According to r2SCAN+rVV10 with HSE06 band edges, Sc on Zn's site in ZnTe [F-43m] (remark: this method missed its lab check) has a highest stable charge state of 1 e and a lowest stable charge state of -1 e.

According to DFT-HSE06, a bismuth substitutional on scandium in C-type scandia (on the 8a site with 6 O neighbours at a mean 2.12 Å) (remark: a further charge may be stable) has a highest stable charge state of 2 e and a lowest stable charge state of -2 e.

At the DFT-HSE06 level, a manganese substitutional on cerium in ceria (cerium dioxide) (remark: a charge may not be stable; this method missed its lab check) shows a highest stable charge state of 3 e.

At the r2SCAN+rVV10 with HSE06 band edges level, P on Pb's site in rock-salt PbSe [Fm-3m] (remark: this method missed its lab check) shows a highest stable charge state of 1 e and a lowest stable charge state of 0.00 e.

At the r2SCAN+rVV10 with HSE06 band edges level, interstitial Pd in zinc-blende CdTe [F-43m] (remark: a lower state may be missing; a further charge may be stable) shows a highest stable charge state of 1 e and a lowest stable charge state of 0.00 e.

At the DFT-HSE06 level, As on O's site in HfZrO4 [Cmmm] (on the 4g site with 1 Hf + 2 Zr neighbours at a mean 2.10 Å) (remark: the carriers may be the host's own; a charge may not be stable; not checked against measurements) shows a highest stable charge state of 7 e.

At the DFT-HSE06 level, interstitial Cu in Si2CN4 [Aea2] (remark: a lower state may be missing; a further charge may be stable; this method missed its lab check) shows a highest stable charge state of 2 e.

At the DD-RSH-CAM level, an erbium substitutional on magnesium in magnesium aluminum oxide spinel [Fd-3m] (remark: a lower state may be missing; the carriers may be the host's own; a further charge may be stable; this method missed its lab check) shows a highest stable charge state of 1 e.

At the DD-RSH-CAM level, Cr on Al's site in Al7BN8 [Cm] (an ordered alloy, on the 4b site with 4 N neighbours at a mean 1.90 Å) (remark: a charge may not be stable; this method missed its lab check) shows a highest stable charge state of 3 e.

At the DD-RSH-CAM level, a molybdenum interstitial in rutile titania (remark: a lower state may be missing; a further charge may be stable; this method missed its lab check) shows a highest stable charge state of 6 e and a lowest stable charge state of 0.00 e.

At the DFT-HSE06 level, an erbium substitutional on zinc in Zn7MgSe8 [F-43m] (an ordered alloy, on the 4b site with 4 Se neighbours at a mean 2.47 Å) (remark: this method missed its lab check) shows a highest stable charge state of 1 e and a lowest stable charge state of 0.00 e.

According to r2SCAN+rVV10 with HSE06 band edges, a silver substitutional on antimony in antimonselite (antimony triselenide) (on the 4c site with 6 Se neighbours at a mean 2.95 Å) has a highest stable charge state of 1 e.

At the r2SCAN with HSE06 band edges level, a calcium substitutional on indium in wurtzite indium(III) nitride [P63mc] (remark: a further charge may be stable; this method missed its lab check) shows a highest stable charge state of 0.00 e and a lowest stable charge state of -1 e.

At the DD-RSH-CAM level, a nickel interstitial in cristobalite-like germanium diselenide [I-42d] (remark: a lower state may be missing; a further charge may be stable; this method missed its lab check) shows a highest stable charge state of 2 e and a lowest stable charge state of -1 e.

According to DD-RSH-CAM, a lithium interstitial in Al7ScN8 [Cm] (an ordered alloy) (remark: a lower state may be missing; the carriers may be the host's own; a further charge may be stable; this method missed its lab check) has a highest stable charge state of 1 e and a lowest stable charge state of 0.00 e.

At the DD-RSH-CAM level, a copper substitutional on dysprosium in bixbyite dysprosia (on the 8a site with 6 O neighbours at a mean 2.28 Å) (remark: the carriers may be the host's own; a charge may not be stable; this method missed its lab check) shows a highest stable charge state of 2 e.

At the DFT-HSE06 level, an aluminum substitutional on tin in ordered inverse spinel zinc orthostannate [P4122] (remark: not checked against measurements) shows a highest stable charge state of 1 e and a lowest stable charge state of -1 e.

According to r2SCAN with HSE06 band edges, a cerium substitutional on zirconium in m-zirconium dioxide (remark: a further charge may be stable; not checked against measurements) has a highest stable charge state of 0.00 e.

According to DD-RSH-CAM, Na on Hf's site in 1T-HfS2 [P-3m1] (remark: a further charge may be stable) has a highest stable charge state of 1 e and a lowest stable charge state of -3 e.

According to DD-RSH-CAM, a potassium interstitial in Ta3N5 (tantalum(V) nitride) [Cmcm] (remark: a lower state may be missing; this method missed its lab check) has a highest stable charge state of 1 e and a lowest stable charge state of 0.00 e.

At the r2SCAN+rVV10 with HSE06 band edges level, a barium substitutional on aluminum in Al4Sb3As [P-43m] (an ordered alloy) (remark: this method missed its lab check) shows a highest stable charge state of 1 e and a lowest stable charge state of -1 e.

At the r2SCAN with HSE06 band edges level, Sc on Cd's site in zinc-blende CdS [F-43m] (remark: a further charge may be stable; this method missed its lab check) shows a highest stable charge state of 1 e and a lowest stable charge state of 0.00 e.

According to r2SCAN with HSE06 band edges, a calcium substitutional on indium in cubic indium(III) oxide (on the 24d site with 6 O neighbours at a mean 2.19 Å) (remark: a further charge may be stable; this method missed its lab check) has a highest stable charge state of 1 e and a lowest stable charge state of -1 e.

At the DFT-HSE06 level, a carbon substitutional on arsenic in Al8SbAs7 [F-43m] (an ordered alloy, on the 24g site with 4 Al neighbours at a mean 2.47 Å) (remark: not checked against measurements) shows a highest stable charge state of 0.00 e and a lowest stable charge state of -1 e.

According to DFT-HSE06, a boron interstitial in luzonite-type AlGa3As4 (an ordered alloy) (remark: a lower state may be missing; a further charge may be stable; this method missed its lab check) has a highest stable charge state of 1 e and a lowest stable charge state of -1 e.

At the DFT-HSE06 level, a lithium substitutional on indium in Al7InN8 [Cm] (an ordered alloy) (remark: a charge may not be stable; a further charge may be stable) shows a highest stable charge state of 4 e.

According to dielectric-dependent range-separated hybrid r2SCAN, substitutional Al on the Mo site next to S vacancy in freestanding 2H-MoS2 monolayer (remark: a charge is only barely stable) has a most positive stable charge state of 1 e and a most negative stable charge state of -2 e.

At the DFT-HSE06 level, a palladium substitutional on aluminum in Al3InP4 [P-43m] (an ordered alloy) shows a highest stable charge state of 1 e and a lowest stable charge state of -2 e.

At the r2SCAN+rVV10 with HSE06 band edges level, a carbon substitutional on selenium in monoclinic arsenic selenide [P21/c] (on the 4e site with 2 As neighbours at a mean 2.41 Å) (remark: a lower state may be missing; a charge may not be stable; a further charge may be stable) shows a highest stable charge state of 2 e.

According to DFT-HSE06, a calcium substitutional on bismuth in Aurivillius-phase SBT [Cmc21] (remark: not checked against measurements) has a highest stable charge state of 1 e and a lowest stable charge state of -1 e.

According to DFT-HSE06, a platinum interstitial in trigonal yttrium oxyfluoride (remark: a further charge may be stable; a lower state may be missing; this method missed its lab check) has a highest stable charge state of 4 e and a lowest stable charge state of 0.00 e.

At the DFT-HSE06 level, an iron interstitial in rutile germania (remark: a lower state may be missing; a charge may not be stable; a further charge may be stable; this method missed its lab check) shows a highest stable charge state of 4 e.